Crystal & Space group & Functional & Mean Bader charge (Rb) [e] & Mean Bader charge (H) [e] & Mean Bader charge (P) [e] & Mean Bader charge (O) [e] \\
\hline
Rb$_2$HPO$_4$·2H$_2$O & P2$_1$/c & DFT (r2SCAN) & 0.90 & 0.63 & 3.85 & -1.47 \\